First-principles data

According to rev-vdW-DF2, the reaction Ru(EtCp)(dmpd)* → Ru(EtCp)* + dmpd* on Ru(0001) precovered with 7.5 CO per nm² (1.59 nm² cell, dmpd: 2,4-dimethylpentadienyl) (remark: this method missed its lab check on clean surfaces' barriers; the barrier may be too high, as the path starts above the reactants' lowest state; DFT didn't follow the whole path) has an activation energy from the adsorbed reactant of 1.71 eV.